| compound | symmetry | case | functional | remark | result |
|---|---|---|---|---|---|
| MgPb4S4Se | Cm | Te substituting for S (site 4 of 4), 1 in 12 | MN15 | - | theoretical largest energy gap near the Fermi level 2.202 eV; theoretical electronic gap between occupied and empty levels 2.202 eV |
| WPt3CuAg | I4/mmm | - | LDA (VWN) | doubtful: it includes the strain energy of another functional's geometry | alloy formation enthalpy from the P4/mmm parent compounds WPt3Cu2 and WPt3Ag2 32.11 meV/atom |